Calculated properties

Pd6Ge2Si (P-6), +1% biaxial strain in the (0001) plane / SCAN / density of states within about 0.2 eV of the Fermi level 0.205 states/eV per atom